WMoS$_{2}$Se$_{2}$ (space group Cm) by PBE+D3(BJ) => ε$_{s}$ 13.6
SrInMnO$_{4}$ (space group I4mm) by rSCAN (remark: not the ground state) => calculated energy band gap 0.00 eV
In$_{5}$AlAs$_{4}$N$_{2}$ (space group Pmm2) by optB88-vdW => ΔH$_{f}$ -0.20 eV atom⁻¹
hexagonal La2O2S (space group P-3m1), +2.4% biaxial strain in the (11-20) plane by GGA-PBEsol => E(ε) − E(0) 11.38 meV atom⁻¹, average in-plane normal stress (+ tensile, − compressive) 3.995 GPa
Li$_{4}$CaMgSi$_{2}$ (space group R3m), +2% biaxial (0001) strain at constant perpendicular cell length by PET-OMat-S (machine-learned potential) => E(ε) − E(0) 4.376 meV atom⁻¹, average in-plane normal stress (+ tensile, − compressive) 1.775 GPa
HfNbSi2 (space group R-3m) by TPSS => electronic DOS in a window of about ±0.2 eV centered on the Fermi energy 0.561 states/eV per atom, avg. Fermi velocity v$_{F}$ 4.057 10⁵ m/s
InAuO (space group Cmme), -0.75% biaxial strain in the (001) plane by GGA-PBE => V/N 21.5 Å^3/atom
Cr$_{2}$O$_{3}$S$_{3}$ (space group Cmm2) by PBE+D3(BJ) => ρ$_{calc}$ 2.081 g cm⁻³, average nearest-neighbor distance 1.831 Å, a-axis length 6.189 Å, unit-cell parameter b 9.436 Å, lattice parameter c 6.782 Å, mean first-shell distance at the Cr site 2.010 Å
In$_{8}$P$_{5}$As$_{2}$Sb (space group R3m) by PET-OMat-S (machine-learned potential) => ΔH$_{f}$ -0.19 eV atom⁻¹
ordered SnS$_{0.5}$Se$_{1.5}$ (space group C2/m), -2% (100) biaxial strain by PBE+D3(BJ) => V/N 24.3 Å^3/atom
Cs$_{2}$GdAu$_{7}$ (space group Cmcm) by PBE+U => ΔH$_{f}$ -0.30 eV atom⁻¹
ordered Sn$_{0.5}$Ge$_{0.25}$Si$_{0.25}$ (space group P$\bar{4}$m2), +1% uniaxial deformation along [110] by LAK => V/N 29.6 Å^3/atom